First-principles data

With DFT-r2SCAN, we obtain for a random solid solution of Ir0.25Pd0.75F4 (space group Fdd2) a mean nearest-neighbour Pd–F distance of 1.95 Å and a mean nearest-neighbour Ir–F distance of 1.93 Å.